With r2SCAN shifted to the HSE06 gap+SOC, we obtain for Rb2LiNp3O12 (R-3m) a long-wavelength refractive index of 2.07, an electronic dielectric constant of 4.29, a refractive index at a wavelength of 589 nm of 2.21, a birefringence in the long-wavelength limit of 0.149, a birefringence (λ = 589 nm) of 0.270 and an optical absorption edge at 1 μm⁻¹ (direct transitions only) of 2.59 eV.
With r²SCAN, we obtain for SrNiIn2 (Cmcm) a real part of the dielectric constant at a wavelength of 633 nm of -8.9 and an imaginary part of the relative permittivity at 633 nm of 14.
Calculations on Ca3Pd7Ge4 (C2/m) with r²SCAN yield a density of electronic states at εF of 0.46 per eV per atom.
With HSE, we obtain for Rb2NdYSe4 (P2/m) (remark: 4f levels left out) a computed band gap Eg of 2.68 eV.
Calculations on TiTaGaC (P63mc) with r²SCAN yield a V/N of 13.8 A^3/atom.
With r²SCAN, we obtain for Yb2FeS4 (Fd-3m) an ε2^inter(0.5 eV) of 4.9, an ε2^inter(0.75 eV) of 6.6, an ε2^inter(1 eV) of 6.1, an ε2^inter(1.25 eV) of 2.7, an ε2^inter(1.5 eV) of 3.2 and an ε2^inter(2 eV) of 4.1.
Calculations on VCr3Rh12 (P4/mmm) with r²SCAN yield an enthalpy of formation of -0.21 eV atom⁻¹.
With r2SCAN shifted to the HSE06 gap, we obtain for BaScHO2 (P3221) a refractive index at 589 nm (E ⊥ c) of 2.05 and a refractive index along the c axis at 589 nm of 2.09.
With r²SCAN, we obtain for NiPd2Zn3 (P4/mmm) a plasma energy of 6.57 eV, a root-mean-square Fermi velocity of 8.25 ×10⁵ m/s, a resistivity–mean free path product (ρλ) of 10.7 ×10⁻¹⁶ Ω m², a minimum plasma energy ħω_p of 5.90 eV, a max. plasma freq. of 7.75 eV and a product of resistivity and electron mean free path along the most favourable axis of 8.69 ×10⁻¹⁶ Ω m².
With r2SCAN+rVV10, we obtain for BaMgS2 (Cmcm) an energy above the convex hull of 23 meV/atom, a cohesive energy Ec of 4.60 eV atom⁻¹ and a density ρ of 3.60 g/cm³.
With r2SCAN shifted to the HSE06 gap, we obtain for ZnTiN2 (P3m1) a refractive index at 589 nm (E ⊥ c) of 3.56 and a refractive index along the c axis at 589 nm of 3.08.
Calculations on Pd6SbTe2 (I4mm) with r²SCAN yield a C11 of 134 GPa, a C12 of 67.1 GPa, a C13 of 92.3 GPa, a C33 of 149 GPa, a C44 of 28.2 GPa and a C66 of 18.9 GPa.
Calculations on C3H6Cl9N7OP6 (P-1) with r2SCAN+rVV10 yield an energy above the convex hull of 111 meV/atom, a cohesive energy Ec of 3.93 eV atom⁻¹ and a density ρ of 2.09 g/cm³.
With r²SCAN, we obtain for CuPtO4 (P21/c) a V/N of 10.2 A^3/atom.
Calculations on Y3Mg3Ir2Zn (P-62m) with r²SCAN yield a real part of the dielectric constant at a wavelength of 633 nm of -7.6 and an imaginary part of the relative permittivity at 633 nm of 20.
With r2SCAN+rVV10, we obtain for BaPdBiSb (Cmcm) a C11 of 78.2 GPa, a C12 of 46.2 GPa, a C13 of 39.9 GPa, a C22 of 94.4 GPa, a C23 of 53.1 GPa and a C33 of 93.8 GPa.
With r²SCAN, we obtain for NaLiAg2I4 (I-4) a r2SCAN band gap before spin-orbit correction of 3.03 eV.
Calculations on CrMn3Pt12 (P4/mmm) with r²SCAN yield a density of electronic states at εF of 0.83 per eV per atom.
Calculations on Ba2CdO2Br2 (C2/m) with r2SCAN+rVV10 yield an energy above the convex hull of 0.0 meV/atom, a cohesive energy Ec of 4.40 eV atom⁻¹ and a density ρ of 5.40 g/cm³.
With r2SCAN+rVV10, we obtain for PaPo2 (Immm) a V/N of 33.4 A^3/atom.
Calculations on Na2Se2O7 (P-1) with r²SCAN yield a Se–O nearest-neighbor distance of 1.61 Å and a Na–O nearest-neighbor distance of 2.35 Å.
With HSE, we obtain for HgUBr6 (P-1) a maximum absolute site-projected moment within U spheres of 1.94 μB.
Calculations on Sr5CaAu6 (Immm) with r²SCAN yield a mean atoms-in-molecules (AIM) charge on Sr of 1.35 e, a mean atoms-in-molecules (AIM) charge on Ca of 1.40 e and a mean atoms-in-molecules (AIM) charge on Au of -1.36 e.
With r²SCAN, we obtain for SrLaMgZn (F-43m) a V/N of 30.6 A^3/atom.